{"compound": "α-B", "space_group": "No. 166", "system": "uniaxial [1-100] strain of -3%", "method": "DFT (PBEsol)", "mean lateral strain ε_lat [%]": 0.584}
{"compound": "CrVTe4", "space_group": "P2/m", "method": "DFT (LDA)", "volume [A^3/atom]": 24}
{"compound": "ordered Sn0.5Ge0.5S", "space_group": "No. 8", "system": "(001) biaxial strain, ε = +1.5%", "method": "DFT (LDA)", "calculated E_gap [eV]": 0.0}
{"compound": "Ag3VF8", "space_group": "No. 63", "method": "PBE+U", "ΔHf [eV atom⁻¹]": -2.1}